Computed values

AM05 predicts that tetragonal Pb4SnS3Se2 [I4/mmm, No. 139] (remark: doubtful: the gap is so narrow that the bands may be crossed or inverted) has a calculated band gap of 0.11 eV.
GGA-PBEsol gives monoclinic CuSnBaSe3 [P2_1/m, No. 11] (biaxially strained by +2% in the (010) plane) a volume of 26.8 Å^3/atom.